fully NH-covered TiN(111), with NH on the N sites that continue the bulk lattice, Al atom (bonded to 3 C, and to N of the surface) of intact adsorbed AlEt3, surface coverage 1.08 nm⁻² by r2SCAN ΔSCF on r2SCAN+rVV10 geometries (remark: not checked against measurements; an idealized termination) -> initial-state part of the Al 2p3/2 shift (relative to Al bonded to 3 C in gaseous AlEt3, after adding the adsorbate-free surface's work function) -2.07 eV